DFT results

Formula; Symmetry; Functional; Second-order elastic constant C44 [GPa]; ν_VRH; Polycrystalline longitudinal elastic wave velocity v_l [km/s]; Isotropic aggregate V_S [km/s]; θ_D^el [K]
FeNiSi4; R-3m; PET-OMat-S (machine-learned potential); 40.23; 0.363; 6.492; 3.011; 428.7